Simulation summary

| crystal | symmetry | functional | formation energy [eV per atom] |
|---|---|---|---|
| Mg₃Zn₄S₇ | R3m | PBEsol | -1.07 |